First-principles data

[WC] LaCuPb (P6_3/mmc) (remark: doubtful): density of states within about 0.2 eV of the Fermi level = 0.287 states/eV per atom